Computed values

At the harmonic transition-state theory on RPBE//rev-vdW-DF2 level, conversion of the ring species cyclo[C(CH2CH3)CHCH(O)CHCHCH]* to cyclo[C(CHCH3)CHCH(O)CHCHCH]* with release of H* onto Mo(111) shows a log10 of the forward rate coefficient in s⁻¹ at 200 °C of 11.1, a log10 of the forward rate coefficient in s⁻¹ at 300 °C of 11.4, a log10 of the forward rate coefficient in s⁻¹ at 400 °C of 11.6 and a log10 of the site-normalized backward rate constant in s⁻¹ at unit coverages, 300 °C of 9.0.
At the harmonic transition-state theory on optB88-vdW//rev-vdW-DF2 level, the elementary step CH3C(C)CHC(CH3)CH2O* + O* → CH3C(C)CHC(CH3)CHO* + OH* on Ru(0001) (remark: the same calculation in rev-vdW-DF2 missed its lab check on barriers) shows a log10 of the site-normalized forward rate constant in s⁻¹ at unit coverages, 200 °C of -4.3, a log10 of the site-normalized forward rate constant in s⁻¹ at unit coverages, 300 °C of -1.2, a log10 of the site-normalized forward rate constant in s⁻¹ at unit coverages, 400 °C of 1.0 and a log10 of the site-normalized backward rate constant in s⁻¹ at unit coverages, 300 °C of 1.3.